ordered Hf0.5Zr0.5O2 (#7), Hf-site Ga, total magnetization (μB): 1 for q = -2, 0 for q = -3 / HSE06 hybrid DFT (remark: one charge is never the lowest (negative U); the same atoms are lower as another defect) / mass-weighted displacement ΔQ between the charge states (-2/-3) 2.96 amu^½ Å / largest displacement of an atom between the charge states (-2/-3) 0.30 Å
amorphous InGaZnO4 of low density (5.53 g/cm³), Zn atom (bonded to 4 O; 3.09 Å from the defect) at interstitial H (charge -1; as H on metal; nearest metals Zn at 1.6 Å, Zn at 1.7 Å, Zn at 2.9 Å, Zn at 3.1 Å and In at 3.3 Å) / r2SCAN meta-GGA (remark: such values missed their lab check; a learned potential made the glass; usually not the lowest form at this charge) / quadrupole coupling C_Q of ⁶⁷Zn 22.1 MHz / field-gradient asymmetry η 0.77
subsurface B_i in Ta(110), 1.6 B nm⁻², minimum-energy subsurface site no deeper than 2.15 Å / RPBE on rescaled rev-vdW-DF2 geometries (remark: the same calculation in rev-vdW-DF2 missed its lab check on pure metals) / absorption energy (B taken from gaseous BH3 minus 3/2 H2, negative if exothermic) -1.01 eV / energy relative to B on the surface -0.03 eV
single hydrogen atom at an oxygen vacancy site in amorphous In-Ga-Zn oxide, cation ratio In:Ga:Zn = 5:1:6 / HSE06 (relaxed in HSE06) (remark: a learned potential made the glass; not checked against measurements; leaves out levels buried in the valence band; some of its traps are shallow in r2SCAN, and may ionise in a larger cell) / standard deviation over sites of the filled Kohn-Sham defect level (charge -1) 0.21 eV
homogeneous gas reaction RuCl4 + SiH3 → RuCl3 + SiH3Cl (abstraction route) / CCSD(T)//ωB97X-D3(BJ) (remark: the same calculation in ωB97M-V missed its lab check on activation energies; a ground state's spin is unsure; its basis overbinds saddles with such heavy atoms, so the barrier is probably too low) / activation enthalpy at 298 K (from separated reactants, doublet path) 0.1 kJ/mol
gas-phase ion-pair formation e⁻ + NHtBu → tBu⁺ + NH⁻ + e⁻, parent molecule: tert-butylaminyl radical / CCSD(T)//ωB97X-D3(BJ) (remark: not checked against measurements) / thermochemical threshold energy at 0 K 9.79 eV
amorphous SiO2 film surface with an areal OH density of 4.1/nm², methoxo(methyl)bis(methylcyclopentadienyl)hafnium adsorbed on a full inhibitor layer of butylphosphonic acid (bound by BuPO3H2 + OH* → PC4H10O3* + H2O; 3.4 per nm²), in-plane cell area 1.45 nm², pressure of the gas 10 Pa / transition-state theory on optB88-vdW//r2SCAN+rVV10 (remark: not checked against measurements; one patch of a glass that a learned potential made; the slab has a lower form; with estimated vibrations) / log10 of the equilibrium fractional coverage by the intact molecule, ignoring reactions (250 °C) -3.8
an O vacancy with added 2 F near the interface of amorphous SiO2 on amorphous InGaZnO4 (model 2), 5.7 Å into the amorphous SiO2 from interface 2 / HISS (remark: one site in one model; not checked against measurements) / passivation reaction energy (negative if exothermic) exchanging atoms with F2 molecules (Fermi level at mid-gap of amorphous InGaZnO4) -8.12 eV / passivation reaction energy (negative if exothermic) from 2 HF, releasing H2 (Fermi level at mid-gap of amorphous InGaZnO4) -2.04 eV
octafluorocyclobutane adsorbed on bare rutile TiO2(110), coverage 0.87 × 10¹⁴ cm⁻², molecular state / r2SCAN+rVV10 / net Bader charge on the adsorbate -0.01 e / vacuum level shift on adsorption -0.44 eV
gaseous AlMe2(NMe2), name: (dimethylamido)dimethylaluminium / ωB97M-V//ωB97X-D3(BJ) (remark: not checked against measurements; the ion is at best metastable) / adiabatic electron affinity -0.32 eV / anion vertical detachment energy 0.34 eV
gas-phase reaction WOI3 → WOI2 + I / PBE0-D3(BJ) (remark: not checked against measurements) / reaction enthalpy at 298 K 241.8 kJ/mol / reaction entropy at 298 K and 1 bar 127 J/(mol K)
non-crystalline In2O3, O atom (bonded to 3 In at 2.03 to 2.10 Å), defect-free, melt-quenched sample 2 / HSE06 on r2SCAN geometries (remark: such values missed their lab check; a learned potential made the glass) / quadrupole coupling C_Q of ¹⁷O 6.28 MHz
gaseous MoCp(CO)(NO) / ωB97X-V / dipole moment 4.11 D
Cu (Fm-3m), free-standing 0.54 nm thick (100) film, 3 atomic layers, 300 K, current along [011] / RPBE on rescaled r2SCAN geometries (remark: not checked against measurements) / ballistic conductance per width 8.84 G₀/nm / ballistic conductance per cross-sectional area 1.24 ×10¹⁵ S/m² / ratio to the bulk's ballistic conductance per area 1.11 / ratio to the bulk's conductivity (at the same constant relaxation time) 1.06
gas-phase reaction ScCl3(NHMe2) → ScCl3 + HNMe2 / PBE0-D3(BJ) (remark: not checked against measurements) / bond dissociation enthalpy at 298 K 171.8 kJ/mol / reaction entropy at 298 K and 1 bar 159 J/(mol K)
Si(100)-(2×1) with coadsorbed OH and H (one pair per dimer, all OH along one edge of the dimer row), band of the bend of OH bonded to Si (mixed with the motion of the slab's own bonds; 4 modes per cell), 1.2 nm² surface cell / r2SCAN+rVV10 / harmonic wavenumber (intensity-weighted mean) 915 cm-1 / harmonic wavenumber with D in place of H 669 cm-1
bare amorphous HfO2, surface Hf atom (bonded to 7 O; 2.2 Å below the surface's top heavy atom; one of 2 alike) / HSE06 ΔSCF on r2SCAN+rVV10 geometries (remark: its lab check passed, but had no case like this; one small patch, and a learned potential made the glass; less sure for a transition metal in a compound) / core-level Hf 4f7/2 binding-energy shift (relative to the substrate's own line) 0.26 eV
initially bare InP(110), after adsorbing 4.1 F per nm², 1.47 nm² cell / HSE06//r2SCAN+rVV10 (remark: a rebuilt layer, which a real surface needn't reach; r2SCAN+rVV10 missed its lab check on level shifts) / highest occupied level of the slab's upper half (relative to vacuum) -5.72 eV / lowest unoccupied level of the slab's upper half (relative to vacuum) -3.84 eV
amorphous multicomponent oxide with In, Ga and Zn cations in a mole ratio of 3:1:1, O atom (bonded to 2 In and 1 Ga; to 3 In and 1 Ga without the defect; 2.54 Å from the defect) at interstitial H (charge +1; as a hydroxyl; nearest metals Zn at 2.5 Å, In at 2.7 Å, Zn at 2.7 Å, In at 2.8 Å and Zn at 2.8 Å) / HSE06 on r2SCAN geometries (remark: such values missed their lab check; a learned potential made the glass) / quadrupole coupling C_Q of ¹⁷O 4.39 MHz
Ir(CH2CHCH2)3* + O* → Ir(CH2CHCH2)2(CH2CHCH)* + OH* on Ir(111) / harmonic transition-state theory on rev-vdW-DF2 (remark: this method missed its lab check on barriers) / log10 of the forward rate constant in s⁻¹ (200 °C, per site at unit coverages) 5.0 / log10 of the forward rate constant in s⁻¹ (300 °C, per site at unit coverages) 6.4 / log10 of the forward rate constant in s⁻¹ (400 °C, per site at unit coverages) 7.4 / log10 of the backward rate constant in s⁻¹ (300 °C, per site at unit coverages) -13.9
C2H2 adsorbed on bare cubic TaN(100), distorted, coverage 0.65 per nm², intact / r2SCAN+rVV10 (remark: the thin slab distorts; the surface is metastable, as it has a lower form; a bond of the surface opens) / deformation energy of the surface 2.35 eV / deformation energy of the adsorbate 3.78 eV / interaction energy of the deformed adsorbate and surface -8.78 eV / nonlocal dispersion term of the adsorption energy -0.23 eV / zero-point energy change on adsorption 0.12 eV / highest harmonic wavenumber of the adsorbate 3005 cm-1
bare NiAl(110), C atom (in a molecule with no bond to the surface; bonded to 2 H and 2 C; one of 2 alike) of intact adsorbed Ru(EtCp)2, coverage 1.08 per nm² / r2SCAN+rVV10 / shortest bond length C-H 1.09 Å / longest bond length C-H 1.10 Å / shortest bond length C-C 1.50 Å / longest bond length C-C 1.52 Å / height above the adsorbate-free surface's top heavy atom 5.0 Å
aqueous-phase hydrolytic Si–Cl bond scission facilitated by NH3 in the Si(SiH3)3–Cl cluster representing a halogen-etched Si surface, plus 3 explicit H2O, etchant conc. 1 M, proceeding associatively / ωB97M-V/C-PCM//B3LYP-D4 (remark: this method missed its lab check; the change with temperature is unreliable; rough, as its top isn't a saddle) / log10 of the Eyring rate per bond in s⁻¹ (80 °C, 1 mol/L of etchant) 6.3
As-substituted 3C-SiC (F-43m) at a doping level of 1.5×10²¹ atoms/cm³ (3.12% of Si lattice positions), without spin-orbit coupling, periodic arrangement of neutral dopant atoms, undoped bulk r2SCAN cell dimensions / TASK on r2SCAN geometries (remark: not checked against measurements) / Fermi level above the conduction band edge 0.678 eV
t-phase HfO2 (P42/nmc) with 6.25% Gd (cation-site basis) and 1.56% compensating O vacancies (O-site basis), zero pressure, one Hf30Gd2O63 SQS / HSE06 hybrid DFT (remark: the same calculation in r2SCAN+rVV10 missed its lab check; the tetragonal cell is distorted, and is tetragonal only on average; the cell is held, and may deform if free; functionals disagree widely) / mean static permittivity (at fixed strain) 27.1 / lowest principal static permittivity (at fixed strain) 21.4 / middle principal static permittivity (at fixed strain) 28.4 / highest principal static permittivity (at fixed strain) 31.7
BN(a) → B(a) + N(a) dissociation step on the Rh(111) facet / rev-vdW-DF2 / B-N distance in the transition state (breaking bond) 2.08 Å / magnitude of the transition state's imaginary frequency (rigid slab) 344 cm-1 / net Bader charge on the adsorbate in the transition state -0.24 e / zero-point correction to the forward barrier -0.04 eV
solid Ga2O3 (C2/m), etch reaction 1/2 Ga2O3(s) + 3 HCl(g) + 2 PMe3(g) → GaCl3(PMe3)2(g) + 1.5 H2O(g) / ωB97M-V//r2SCAN+rVV10 (remark: only r2SCAN+rVV10 has a lab check's verdict) / overall reaction energy per atom removed -2.18 eV
gaseous Ni(CNMe), name: (methyl isocyanide)nickel / ωB97M-V without VV10//ωB97X-D3(BJ) / dipole moment 1.91 D
elementary step Ru(C2H5)(CO)* + * → Ru(CO)* + C2H5* on Ru(0001) / rev-vdW-DF2 (remark: this method missed its lab check) / activation barrier from the adsorbed reactant 0.59 eV
gaseous bis(ethylcyclopentadienyl)ruthenium (Ru(EtCp)2), C atom (bonded to 3 C and Ru; one of 2 alike), isolated-molecule calculation / RPBE ΔSCF on r2SCAN+rVV10 geometries (remark: its lab check passed, but lacked some of these elements) / core-level C 1s binding energy (from the vacuum level, calibrated to one measured line) 289.88 eV / core-level C 1s binding-energy shift (relative to C bonded to 4 H in gaseous CH4) -0.96 eV
gaseous GaCpMe, name: (cyclopentadienyl)(methyl)gallium / binary-encounter-Bethe (BEB) theory on Hartree-Fock orbitals with an ωB97M-V threshold (remark: not checked against measurements) / total electron-impact ionization cross section at 50 eV 16.6 Å² / total electron-impact ionization cross section at 70 eV 17.3 Å² / total electron-impact ionization cross section at 100 eV 16.7 Å² / total electron-impact ionization cross section at 200 eV 13.2 Å² / total electron-impact ionization cross section at 500 eV 7.89 Å² / total electron-impact ionization cross section at 1000 eV 4.86 Å²
an isolated pair of neutral Co and Nb atoms, lowest electronic state found, head-on collision, by centre-of-mass energy / scalar-relativistic CCSD(T) (remark: not checked against measurements; less sure, as one determinant describes the pair poorly) / distance of closest approach (at 1 eV) 1.571 Å / distance of closest approach (at 3 eV) 1.516 Å / distance of closest approach (at 10 eV) 1.380 Å / distance of closest approach (at 30 eV) 1.215 Å